First-principles data

A C–Al defect pair (C_i–Al_C) in diamond (C) (charge -2, spin 1/2, about Cs symmetry, nucleus: C with 3 C at 1.40 to 1.43 Å and 1 Al at 1.80 Å, 1.4 Å from the atom with the most spin) was studied in HSE06 hybrid DFT, where its principal ¹³C hyperfine value (smallest in size) equals -24.8 MHz, its principal ¹³C hyperfine value (middle in size) equals -25.1 MHz, its principal ¹³C hyperfine value (largest in size) equals -29.5 MHz and its core-polarization part of the isotropic ¹³C hyperfine coupling equals 3.16 MHz.